Calculated properties

1. 4H-SiC (P63mc) with Mn on 6.25% of the Si sites (3.0×10²¹ cm⁻³), periodic array of neutral dopants, site beside 4 C (quasi-cubic), at the undoped r2SCAN lattice, site symmetry 3m, no spin-orbit coupling: TASK on r2SCAN geometries (remark: not checked against measurements; another form is close in energy, and other methods may prefer it) computed mean energy of the lowest majority-spin Mn d gap level relative to the VBM 1.22 eV, computed bottom of the lowest majority-spin Mn d level in the gap (above the valence band edge) 0.35 eV, computed top of the lowest majority-spin manganese d state in the gap, referenced to the valence band top 1.93 eV, filling of the lowest spin-majority Mn d state in the bandgap 54 %, share on Mn of the lowest majority-spin Mn d level in the gap 50 %